Calculated properties

When a Zn atom (neighbours O at 1.91, 1.98, 1.99 and 2.06 Å; nearest metal Ga at 2.85 Å; 4.54 Å from the defect) at an O vacancy (charge +1; the missing O was bonded to 3 In and 1 Ga; nearest metals In at 2.3 Å, Ga at 2.3 Å, In at 2.4 Å, In at 2.5 Å and In at 3.6 Å) in amorphous InGaZnO4 of low density (4.75 g/cm³) is calculated with LAK on r2SCAN geometries (remark: a learned potential made the glass; this form is never the stable one in HSE06), the l = 0 component of the spin population in the atom's PAW augmentation sphere is 0.002 electrons, the atomic p spin population (PAW sphere) is 0.002 electrons and the d component of the site-projected spin magnetisation (PAW sphere) is 0.002 electrons.